Computed values

Within r2SCAN, Bi3Ca5O (P63/mcm) is found to have a volume per atom of 27 Å^3/atom.